r²SCAN+D3(BJ) predicts that a 2D slab of trigonal ZrSSe (P3m1, no. 156) (3-layer) (remark: doubtful) has an electron affinity of 5.1 eV.
PBEsol gives a sheet of BiSbSTe2 (remark: doubtful) an electron affinity of 5.1 eV.
PBE0+D3(BJ)-ATM gives the (010) facet of monoclinic NbVO₅ (Cm, no. 8) (9.2 Å thick) an electron affinity of 4.2 eV.
r²SCAN gives the (11-20) surface of Cs2TiPCl (P-6m2) (4.3 Å film) an electron affinity of 1.9 eV.
rev-vdW-DF2 predicts that a 2D slab of ScInSb₄Se₈Br₂ has an electron affinity of 4.5 eV.
PBEsol gives the (100) facet of orthorhombic Si₃Ge₂Sn (Imm2, no. 44) (4.1-Å-thick slab passivated with hydrogen) an electron affinity of 3.4 eV.
HSE06@PBE gives a 2D slab of hexagonal In₂SeS (P6₃mc, no. 186) (3-layer) (remark: doubtful) an electron affinity of 4.8 eV.
PBEsol gives the (110) facet of cubic CaCl₂ (Fm3̄m, no. 225) (11.7 Å thick) an electron affinity of 1.8 eV.
TPSS predicts that the (001) facet of monoclinic NaSbO₂ (C2/c, no. 15) (6.6 Å thick) has an electron affinity of 3.0 eV.
PBE predicts that the (001) facet of Ruddlesden-Popper Ba₂PbO₄ (I4/mmm, no. 139) (13.4 Å thick) has an electron affinity of 2.6 eV.
LDA predicts that a 2D slab of monoclinic BiSb₃SeTe₅ (Cm, no. 8) (3-layer) (remark: doubtful) has an electron affinity of 4.6 eV.
PBEsol gives a sheet of GeBi2S2Te2 (remark: doubtful) an electron affinity of 5.2 eV.